Simulation summary

Task: estimate the r2SCAN result for Cs2Cd2SSe2 in C2/m.
Answer: static k value 10

Task: estimate the PBEsol result for hexagonal LiIBr2 in P63/mmc (remark: doubtful).
Answer: static k value 12

Task: estimate the r2SCAN result for monoclinic Cu2SiS3 (+3.6% uniaxial strain along [001]) (remark: doubtful).
Answer: static k value 10

Task: estimate the PBEsol result for Cu2CdHfSe2Te2 in Fmm2 (remark: doubtful).
Answer: static k value 14

Q: What does PBEsol give for AcZn2PN4 in I-42m (+1.5% biaxial strain in the (100) plane)?
A: The static k value is 17.

Q: What does PBEsol give for monoclinic rubidium potassium indium bromide (Rb2KInBr4) in P2/m (+1% uniaxial strain along [001])?
A: The static k value is 10.

Q: What does PBEsol give for monoclinic strontium calcium zirconium nitride (SrCa2Zr3N6) in C2/m (remark: doubtful)?
A: The static k value is 105.

Q: What does PBEsol give for tetragonal Y2SiMoO8 in I-4 (-1.2% biaxial strain in the (001) plane)?
A: The static k value is 18.

Q: What does r2SCAN give for orthorhombic ordered Cd0.5Mg0.5S0.5Te0.5 in Pmm2 (-1.5% biaxial strain in the (100) plane)?
A: The static k value is 8.

Task: estimate the PBEsol result for tetragonal Ca4BiSe2I in I4/mmm (remark: doubtful).
Answer: static k value 17

Q: What does PBEsol give for Be2Zn2TeSe3 in Pm (+2% biaxial strain in the (100) plane)?
A: The static k value is 10.

Task: estimate the r²SCAN+D3(BJ) result for monoclinic rubidium sodium magnesium oxide (RbNaMgO2) in C2/c.
Answer: static k value 10

Task: estimate the PBEsol result for Mg2CdZn3O6 in P3m1 (+1.6% biaxial strain in the (10-10) plane) (remark: doubtful).
Answer: static k value 23

Q: What does r²SCAN+D3(BJ)-ATM give for delafossite ScCuO2 in R-3m?
A: The static k value is 12.

Q: What does r2SCAN give for triclinic ordered Cs0.25Rb0.75HSe in P1 (-3% uniaxial strain along [100], other dimensions held)?
A: The static k value is 6.

Q: What does r2SCAN give for rhombohedral ordered Mg0.25Zn0.75S0.5Se0.5 in R3m (+1% uniaxial strain along [0001], other dimensions held)?
A: The static k value is 9.